Calculations on electron-impact dissociative attachment of NbCl5(CO) gas forming NbCl4(CO) and Cl⁻ with PBE0-D3(BJ)//ωB97X-D3(BJ) (remark: not checked against measurements) yield a 0 K thermochemical limit for the reaction of -0.70 eV. Calculations on the gas-phase EI fragmentation Mo(PH3) + e⁻ → [PH3]⁺ + Mo + 2e⁻ with r2SCAN-D4//ωB97X-D3(BJ) (remark: not checked against measurements; a species has a lower, rearranged form) yield a 0 K thermochemical limit for the reaction of 9.87 eV. Calculations on the gas-phase ion-pair formation e⁻ + ClO2F → ClO2⁺ + F⁻ + e⁻ with r2SCAN-D4//ωB97X-D3(BJ) (remark: not checked against measurements) yield a 0 K thermochemical limit for the reaction of 9.53 eV. With PBE0-D3(BJ)//ωB97X-D3(BJ), we obtain for the gas-phase dissociative electron attachment e⁻ + ZrCpBr3 → ZrCpBr2⁻ + Br (remark: not checked against measurements; a ground state's spin is unsure) a 0 K thermochemical limit for the reaction of 2.88 eV. Calculations on dissociative ionization of gas-phase ZrCl2(OH)2 by electron impact to give ZrCl(OH)2⁺ + Cl + 2e⁻ with B2GP-PLYP-D3(BJ)//ωB97X-D3(BJ) (remark: not checked against measurements) yield a 0 K thermochemical limit for the reaction of 11.95 eV. Calculations on the gas-phase dissociative electron attachment e⁻ + TeMe(SiH3) → Te(SiH3) + CH3⁻ with B2GP-PLYP-D3(BJ)//ωB97X-D3(BJ) (remark: not checked against measurements) yield a 0 K thermochemical limit for the reaction of 2.19 eV. Calculations on electron-impact dissociative attachment of HfCl3Br gas forming HfCl2Br and Cl⁻ with ωB97M-V//ωB97X-D3(BJ) (remark: not checked against measurements) yield a 0 K thermochemical limit for the reaction of 1.63 eV. Calculations on the gas-phase dissociative ionization e⁻ + GeH2(thf) → GeH(thf) + H⁺ + 2 e⁻ (thf: tetrahydrofuran) with ωB97M-V//ωB97X-D3(BJ) (remark: not checked against measurements) yield a 0 K thermochemical limit for the reaction of 16.46 eV. With B2GP-PLYP-D3(BJ)//ωB97X-D3(BJ), we obtain for the gas-phase dissociative electron attachment e⁻ + NiCl2(NCMe) → NiCl(NCMe)⁻ + Cl (NCMe: acetonitrile) (remark: not checked against measurements) a 0 K thermochemical limit for the reaction of 1.84 eV. Calculations on the gas-phase dissociative electron attachment e⁻ + CH3CF=CH2 → CH2=CF⁻ + CH3 (parent molecule: 2-fluoropropene) with PBE0-D3(BJ)//ωB97X-D3(BJ) (remark: not checked against measurements) yield a 0 K thermochemical limit for the reaction of 3.14 eV. Calculations on the gas-phase electron-impact dissociative ionization GeH2 + e⁻ → H⁺ + GeH + 2e⁻ with CCSD(T)//ωB97X-D3(BJ) (remark: not checked against measurements) yield a 0 K thermochemical limit for the reaction of 16.53 eV. With CCSD(T)//ωB97X-D3(BJ), we obtain for the gas-phase electron-impact dissociative ionization ZrCl3Br + e⁻ → Cl⁺ + ZrCl2Br + 2e⁻ (remark: not checked against measurements) a 0 K thermochemical limit for the reaction of 17.78 eV. Calculations on the gas-phase dissociative ionization e⁻ + InMe3(py) → InMe2(py)⁺ + CH3 + 2 e⁻ (py: pyridine) with r2SCAN-D4//ωB97X-D3(BJ) (remark: not checked against measurements) yield a 0 K thermochemical limit for the reaction of 7.33 eV. With B2GP-PLYP-D3(BJ)//ωB97X-D3(BJ), we obtain for the gas-phase dissociative electron attachment e⁻ + GaMe2(NEt2) → GaMe(NEt2) + CH3⁻ (remark: not checked against measurements) a 0 K thermochemical limit for the reaction of 3.28 eV. With B2GP-PLYP-D3(BJ)//ωB97X-D3(BJ), we obtain for the gas-phase dissociative electron attachment e⁻ + InF3(NHMe2) → InF2(NHMe2)⁻ + F (remark: not checked against measurements) a 0 K thermochemical limit for the reaction of 2.39 eV. With r2SCAN-D4//ωB97X-D3(BJ), we obtain for the gas-phase dissociative electron attachment e⁻ + InMe(OSiH3) → In(OSiH3)⁻ + CH3 (remark: not checked against measurements) a 0 K thermochemical limit for the reaction of 0.05 eV. Calculations on the gas-phase ion-pair formation e⁻ + Ga(O)Me → GaMe⁺ + O⁻ + e⁻ with PBE0-D3(BJ)//ωB97X-D3(BJ) (remark: not checked against measurements) yield a 0 K thermochemical limit for the reaction of 10.61 eV. With r2SCAN-D4//ωB97X-D3(BJ), we obtain for the dipolar dissociation (DD) channel e⁻ + GaBr3(C2H4) → Br⁻ + [GaBr2(C2H4)]⁺ + e⁻ (gas phase) (remark: not checked against measurements) a 0 K thermochemical limit for the reaction of 7.16 eV. Calculations on the gas-phase electron-impact dissociative ionization TeO2Br + e⁻ → O⁺ + TeOBr + 2e⁻ with ωB97M-V//ωB97X-D3(BJ) (remark: not checked against measurements) yield a 0 K thermochemical limit for the reaction of 16.07 eV. With ωB97M-V//ωB97X-D3(BJ), we obtain for the gas-phase dissociative ionization e⁻ + SiCl(OEt) → Si(OEt) + Cl⁺ + 2 e⁻ (remark: not checked against measurements) a 0 K thermochemical limit for the reaction of 17.74 eV. Calculations on the gas-phase dissociative electron attachment e⁻ + ZrMe → Zr + CH3⁻ with PBE0-D3(BJ)//ωB97X-D3(BJ) (remark: not checked against measurements; a ground state's spin is unsure; an atom's spin-orbit lowering may be too small) yield a 0 K thermochemical limit for the reaction of 2.82 eV. With r2SCAN-D4//ωB97X-D3(BJ), we obtain for the gas-phase dissociative ionization e⁻ + InEtCl2 → InCl2 + C2H5⁺ + 2 e⁻ (remark: not checked against measurements) a 0 K thermochemical limit for the reaction of 10.49 eV. With ωB97M-V//ωB97X-D3(BJ), we obtain for the gas-phase electron-impact dissociative ionization HfF2(OH) + e⁻ → F⁺ + HfF(OH) + 2e⁻ (remark: not checked against measurements) a 0 K thermochemical limit for the reaction of 23.98 eV. With B2GP-PLYP-D3(BJ)//ωB97X-D3(BJ), we obtain for the V(SH)2⁺ + SH + 2e⁻ channel in electron ionization of gas-phase V(SH)3 (remark: not checked against measurements; spin-contaminated) a 0 K thermochemical limit for the reaction of 10.94 eV.